Relaxed structures from a DFT study of W at the Σ7 (321)[-111] symmetric tilt grain boundary in fcc Cu

They can include metastable forms and reference structures, such as a clean host or a free molecule. Learned potentials proposed many of the starting structures, and made any amorphous part.

A bicrystal and its third vector (Cu199W), relaxed in r2SCAN:
200
Lattice="8.2576 -3.8621 0.0065 8.2576 7.7243 0.0012 0.0139 -0.0111 24.4582" pbc="T T T"
Cu 5.231 -0.896 0.663
Cu 11.422 -0.9 0.672
Cu 9.358 2.963 0.667
Cu 15.553 2.968 0.672
Cu 3.3 0.56 1.056
Cu 9.491 0.557 1.062
Cu 7.427 4.424 1.054
Cu 13.621 4.427 1.057
Cu 9.492 -2.153 1.678
Cu 7.425 1.708 1.664
Cu 13.622 1.711 1.674
Cu 11.559 5.578 1.676
Cu 7.43 -0.769 1.847
Cu 5.365 3.094 1.843
Cu 9.495 6.96 1.845
Cu 11.56 3.099 1.851
Cu 7.43 -3.176 2.517
Cu 5.367 0.684 2.509
Cu 11.561 0.687 2.511
Cu 9.497 4.55 2.507
Cu 5.39 -1.776 3.022
Cu 3.324 2.082 3.016
Cu 9.516 2.083 3.019
Cu 7.453 5.947 3.015
Cu 3.293 -0.41 3.432
Cu 9.481 -0.414 3.434
Cu 7.418 3.448 3.421
Cu 13.612 3.452 3.429
Cu 1.238 0.921 3.956
Cu 7.431 0.918 3.957
Cu 5.366 4.784 3.953
Cu 11.563 4.783 3.964
Cu 7.442 -1.532 4.4
Cu 5.377 2.329 4.392
Cu 11.571 2.33 4.398
Cu 9.509 6.196 4.39
Cu 5.364 -0.145 4.908
Cu 11.553 -0.145 4.906
Cu 9.492 3.72 4.897
Cu 15.685 3.718 4.911
Cu 3.305 1.228 5.385
Cu 9.496 1.228 5.381
Cu 7.432 5.088 5.374
Cu 13.629 5.091 5.387
Cu 3.305 -1.258 5.832
Cu 9.491 -1.258 5.84
Cu 7.431 2.603 5.823
Cu 13.625 2.609 5.833
Cu 1.243 0.109 6.328
Cu 7.436 0.105 6.336
Cu 5.369 3.971 6.324
Cu 11.566 3.974 6.334
Cu 7.425 -2.361 6.828
Cu 5.361 1.497 6.817
Cu 11.56 1.503 6.819
Cu 9.49 5.365 6.809
Cu 5.373 -0.969 7.3
Cu 3.305 2.898 7.28
Cu 9.5 2.9 7.281
Cu 7.435 6.758 7.282
Cu 3.307 0.384 7.776
Cu 9.503 0.397 7.765
Cu 7.433 4.254 7.757
Cu 13.629 4.256 7.782
Cu 9.498 -2.105 8.206
Cu 7.428 1.768 8.193
Cu 13.626 1.766 8.207
Cu 11.557 5.625 8.207
Cu 5.374 3.133 8.726
Cu 11.566 3.138 8.731
Cu 9.498 6.987 8.731
Cu 7.447 -0.728 8.765
Cu 7.412 -3.167 9.289
Cu 5.339 0.697 9.272
Cu 11.548 0.707 9.264
Cu 9.465 4.558 9.258
Cu 3.327 2.094 9.619
Cu 9.513 2.097 9.626
Cu 7.439 5.952 9.628
Cu 5.394 -1.774 9.654
Cu 9.51 -0.493 10.131
Cu 7.42 3.383 10.122
Cu 3.293 -0.51 10.154
Cu 13.604 3.346 10.155
Cu 1.234 0.915 10.538
Cu 7.41 0.965 10.536
Cu 5.343 4.774 10.546
Cu 11.515 4.772 10.546
Cu 5.47 2.389 11.427
Cu 11.651 2.39 11.437
Cu 9.584 6.231 11.417
W 7.511 -1.466 11.478
Cu 5.267 -0.184 11.719
Cu 11.512 -0.185 11.706
Cu 9.425 3.649 11.7
Cu 15.622 3.633 11.717
Cu 3.303 1.242 11.815
Cu 9.51 1.201 11.819
Cu 7.441 5.054 11.823
Cu 13.579 5.05 11.835
Cu 0.983 0.896 12.897
Cu 7.17 0.86 12.898
Cu 5.106 4.725 12.898
Cu 11.271 4.726 12.904
Cu 2.923 -0.579 13.271
Cu 9.144 -0.564 13.334
Cu 7.045 3.272 13.301
Cu 13.222 3.263 13.301
Cu 4.986 -1.728 13.911
Cu 2.937 2.13 13.912
Cu 9.119 2.126 13.912
Cu 7.042 5.987 13.905
Cu 7.047 -3.111 14.053
Cu 4.98 0.749 14.092
Cu 11.188 0.747 14.113
Cu 9.095 4.598 14.088
Cu 7.055 -0.713 14.735
Cu 9.111 7.009 14.734
Cu 4.992 3.153 14.751
Cu 11.176 3.157 14.76
Cu 11.158 5.62 15.243
Cu 9.098 -2.113 15.265
Cu 7.031 1.756 15.255
Cu 13.228 1.757 15.265
Cu 2.933 0.381 15.653
Cu 9.129 0.398 15.689
Cu 7.06 4.251 15.675
Cu 13.258 4.254 15.664
Cu 4.988 -0.945 16.192
Cu 11.177 -0.941 16.201
Cu 9.116 2.922 16.197
Cu 15.308 2.924 16.194
Cu 7.037 -2.354 16.625
Cu 4.975 1.505 16.627
Cu 11.174 1.514 16.646
Cu 9.105 5.37 16.626
Cu 0.864 0.118 17.132
Cu 7.055 0.116 17.141
Cu 4.989 3.982 17.142
Cu 11.185 3.988 17.148
Cu 2.921 -1.251 17.616
Cu 9.109 -1.251 17.624
Cu 7.051 2.609 17.623
Cu 13.242 2.617 17.627
Cu 2.923 1.233 18.061
Cu 9.115 1.237 18.081
Cu 7.052 5.097 18.065
Cu 13.246 5.096 18.074
Cu 4.982 -0.133 18.566
Cu 11.173 -0.133 18.576
Cu 9.112 3.731 18.57
Cu 15.307 3.731 18.568
Cu 7.053 -1.526 19.059
Cu 4.992 2.337 19.052
Cu 11.183 2.339 19.065
Cu 9.121 6.202 19.051
Cu 9.114 -2.918 19.521
Cu 7.047 0.94 19.518
Cu 13.243 0.945 19.524
Cu 11.18 4.806 19.521
Cu 2.918 -0.412 20.006
Cu 9.109 -0.413 20.015
Cu 7.047 3.451 20.011
Cu 13.242 3.451 20.017
Cu 4.991 -1.785 20.447
Cu 2.927 2.074 20.439
Cu 7.056 5.94 20.44
Cu 9.12 2.075 20.453
Cu 7.046 -3.156 20.969
Cu 4.981 0.706 20.967
Cu 11.175 0.705 20.977
Cu 9.11 4.57 20.969
Cu 7.071 -0.721 21.514
Cu 5.006 3.142 21.504
Cu 11.201 3.143 21.517
Cu 9.135 7.006 21.504
Cu 9.101 -2.112 21.863
Cu 7.036 1.748 21.857
Cu 13.229 1.749 21.866
Cu 11.165 5.613 21.859
Cu 2.927 0.479 22.387
Cu 9.12 0.478 22.395
Cu 7.053 4.344 22.386
Cu 13.248 4.343 22.393
Cu 4.994 -0.938 22.776
Cu 11.188 -0.94 22.784
Cu 9.123 2.925 22.779
Cu 15.315 2.926 22.782
Cu 6.946 -2.404 23.649
Cu 4.882 1.456 23.649
Cu 9.007 5.323 23.646
Cu 11.072 1.458 23.661
Cu 0.908 0.171 23.929
Cu 7.102 0.172 23.939
Cu 5.033 4.033 23.932
Cu 11.229 4.036 23.943
Cu 7.02 2.615 24.049
Cu 2.893 -1.251 24.053
Cu 9.086 -1.253 24.059
Cu 13.216 2.613 24.059
